Simulation summary

Within r2SCAN+rVV10, non-polar orthorhombic (Pbcn) HfO2 with Y on 6.25% of the cation sites and Nb on 6.25% of the cation sites (clamped to the polar phase's (001) plane at 0% biaxial strain, in its own lowest orientation, one quasi-random Hf28Y2Nb2O64 cell) is found to have a mean atomic charge of Y from Bader analysis of 2.27 e, a mean atomic charge of Hf from Bader analysis of 2.74 e, a mean atomic charge of Nb from Bader analysis of 2.90 e and a mean atomic charge of O from Bader analysis of -1.36 e.